First-principles data

Crystal; System; Theory; Lowest Wiberg bond order from Mg to the ligand's carboxyl O; Highest Wiberg bond order from Mg to the ligand's carboxyl O; Lowest Wiberg bond order from Mg to water; Highest Wiberg bond order from Mg to water
[Mg(C2HO4)(H2O)4]⁺(aq); "octahedral, singlet, ligand bound by 2 carboxyl O, protonated at carboxyl O; ligand, in any protonation state: oxalate"; ωB97M-V/SMD//B3LYP-D4 with no outer waters; 0.08; 0.10; 0.09; 0.10